[HSE06 ΔSCF on r²SCAN+rVV10 geometries] clean bixbyite In₂O₃(111) surface, Cl atom (bonded to O of the surface) of reacted Cl2 (split into Cl (on O) and Cl (on In)), surface coverage 0.56 nm⁻² (remark: not checked against measurements; other products may be lower; less sure, as electrons probably drifted into a level that the hole pulls down): ΔBE(Cl 2p3/2) vs. Cl bonded to Cl in Cl₂(g) = -2.27 eV
[PBEsol ΔSCF on r²SCAN+rVV10 geometries] hydroxylated MgO(111) (13.1 bridging OH/nm²), Cl atom (in Cl3Ti; bonded to Ti; accepting an H bond from O; Cl-Ti 2.46 Å) of the adsorbed product of the step O-H* + TiCl4 → O-TiCl3* + HCl, surface coverage 1.09 nm⁻² (remark: not checked against measurements; the product may have lower forms): chemical shift ΔE_b of the chlorine 2p3/2 binding energy relative to chlorine bonded to titanium in TiCl₄ vapour = -5.39 eV
[r²SCAN ΔSCF on r²SCAN+rVV10 geometries] clean monoclinic HfO₂(001) slab, Cl atom (bonded to Ta, and to Hf of the surface; Cl-Ta 2.41 Å, Cl-surface Hf 2.79 Å) of intact adsorbed TaCl5, surface coverage 0.95 nm⁻² (remark: not checked against measurements; the surface is metastable, as it has a lower form; at best metastable, as a reacted form is lower): Cl 2p3/2 core-electron binding-energy shift relative to molecular TaCl₅ in the gas phase, Cl bound to Ta, mean over 5 atoms = -0.73 eV, initial-state contribution to the Cl 2p3/2 core-level shift relative to Cl bonded to Ta in gaseous TaCl₅, a mean over 5 such atoms = 0.42 eV, final-state part of the Cl 2p3/2 XPS binding-energy shift relative to Cl bonded to Ta in isolated TaCl₅, mean over 5 such atoms = -1.15 eV